formula & space group & method & m$_{e}$* [mₑ] \\
\hline
TlErCdCl6 & P-31c & r2SCAN+rVV10 & 0.75 \\
Ag$_{3}$In(IO$_{3}$)$_{6}$ & P$\bar{1}$, no. 2 & DFT (r2SCAN) & 1.10 \\